When a neutral bismuth antisite on the indium site (Bi(In)) in Bi3InS6 (Cmc21) (40 atoms per supercell, pure elements as reference) is calculated with DFT (PBEsol), the defect formation energy is 1.1 eV.